Simulation summary

formula & symmetry & case & method & remark & substitution energy [eV] \\
\hline
B2 VRu & Pm-3m, No. 221 & copper dopant on a vanadium site, sublattice concentration 1/16 & MACE-MPA-0 (machine-learned potential) & - & -0.40 \\
kesterite Cu2ZnSnSe4 & I-4 & Na substituting for Cu (site 2 of 2), 1 in 10 & HSE06 & - & -1.03 \\
Li2MgGeTe4 & I-4 & Sb substituting for Te, 1 in 16 & r2SCAN+D3(BJ)-ATM & doubtful: it includes the strain energy of another functional's geometry & 1.77 \\
La$_6$GeSe$_5$ & C2/m, No. 12 & iodine dopant on a selenium site (site 3 of 3), sublattice concentration 1/15 & HSE06 & - & 2.09 \\